Crystal	Symmetry	System	Method	Remark	Defect formation enthalpy ΔHf [eV]
MgCd3Hg4Te8	Pmm2	neutral F interstitial, pure-element reservoirs, 32-atom supercell	HSE06	doubtful: it includes the strain energy of another functional's geometry	-1.27
Ga6PAs4Sb	Pmm2	neutral vacancy on the Ga sublattice (site 4 of 6), pure-element reservoirs, 24-atom supercell	PBEsol	doubtful	2.93
Sr3P2	P-3m1	neutral H interstitial, in the phosphorus-rich limit, using a cell of 30 atoms	HSE06	doubtful: it includes the strain energy of another functional's geometry	1.07
PdCo7Si2Ge2	Pm	neutral vacancy on the Co sublattice (site 5 of 7), pure-element reservoirs, 24-atom supercell	HSE06	doubtful: it includes the strain energy of another functional's geometry	1.43
RuCu8Al3	P3m1	neutral vacancy on the Al sublattice (next to 13 Cu and 1 Ru), pure-element reservoirs, 48-atom supercell	PET-OMat-S (machine-learned potential)	-	2.15
BeAgVO4	I-4	neutral Be-on-Ag antisite, 35-atom cell, from the pure elements	r²SCAN+D3(BJ)-ATM	-	-0.86
FrGaP	Immm	neutral Ga on the P site, pure-element reservoirs, 30-atom supercell	r²SCAN+SOC	-	1.65
TiGe3O8	P2/m	neutral vacancy on the Ti sublattice, pure-element reservoirs, 48-atom supercell	HSE06	doubtful: it includes the strain energy of another functional's geometry	17.16